First-principles data

PBEsol run on Ca1 Ge2 O8 Pb3 (C2, no. 5), +1% uniaxial strain along [010] finished: me* = 1.27 m_0
r²SCAN+rVV10 run on H6 La1 Rh1 (R3̄m, no. 166) (remark: doubtful) finished: me* = 0.57 m_0
r2SCAN run on Cs2MnBr4 (I4/mmm) (remark: not the ground state; doubtful) finished: me* = 1.25 m_0
rVV10 run on urea (CH4N2O) (P-421m), at 6 GPa finished: me* = 0.71 m_0
WC run on Ag2AlGaS4 (I-42m) finished: me* = 0.17 m_0
r²SCAN+D4 run on C9H5N (P-1), at 2 GPa (remark: doubtful) finished: me* = 2.73 m_0
r2SCAN run on Co1 Si1 Ta1 (R3̄m, no. 166) (remark: doubtful: the gap is so narrow that the bands may be inverted) finished: me* = 2.48 m_0
r2SCAN run on As2 O6 Ra1 (P3̄1m, no. 162), +2.4% uniaxial strain along [1-100] finished: me* = 0.41 m_0
r2SCAN run on Cd4 O1 S3 (Pmn2₁, no. 31), +1.5% uniaxial strain along [100] finished: me* = 0.14 m_0
r2SCAN run on CaCdMo2O8 (I-4), on the lattice of SrCaMo2O8 finished: me* = 1.12 m_0
r2SCAN run on YInOS2 (P4/nmm) finished: me* = 0.96 m_0
LAK run on vacancy-ordered double perovskite Rb₂SeBr₆ (Fm3̄m, no. 225), +2.4% uniaxial strain along [111] (remark: doubtful) finished: me* = 0.42 m_0
rVV10 run on C6 F8 O4 (P1̄, no. 2), -1.5% uniaxial strain along [100] (remark: doubtful) finished: me* = 4.86 m_0
HSE06+D3(BJ) run on C₄H₈N₁₀S₈ (P1̄, no. 2) (remark: doubtful) finished: me* = 1.88 m_0
r²SCAN+rVV10 run on C₁₀H₁₀O₂S₂ (C2/c, no. 15), +0.75% biaxial strain in the (010) plane finished: me* = 2.33 m_0
r2SCAN run on Na1 O6 Sn2 Y1 (P4/mmm, no. 123), on the lattice of NaLaSn2O6 finished: me* = 0.24 m_0
optB88-vdW run on C₃H₆N₁₀O₃ (P1, no. 1), at 6 GPa (remark: doubtful) finished: me* = 4.67 m_0
PBEsol+U run on Cs3 O4 Re1 (I4̄2m, no. 121) finished: me* = 0.81 m_0
PBEsol run on CdAlBSnO6 (R3) finished: me* = 0.36 m_0
WC run on Cd2 Mg2 S3 Se1 (C2, no. 5) finished: me* = 0.18 m_0
rev-vdW-DF2 run on 3R-Lu₂CCl₂, -1% uniaxial strain along [1-100] (remark: doubtful) finished: me* = 0.44 m_0
r2SCAN run on Ag1 C2 Na1 (P4₂/mmc, no. 131) finished: me* = 0.31 m_0
HSE06+D3 run on C₁₄H₈Se₂ (Pbca, no. 61), at 1 GPa finished: me* = 1.96 m_0
mBJ run on Lu1 Mg2 O6 Sb1 (C2/m, no. 12) finished: me* = 0.46 m_0